Simulation summary

[r2SCAN] NaCa₂BiO₅ (Immm, #71): average electron effective mass = 0.55 m0
[r2SCAN] Tl₂SeCl₄Br₂ (I4/mmm, #139), +1.5% equibiaxial strain in (001): average electron effective mass = 0.49 m0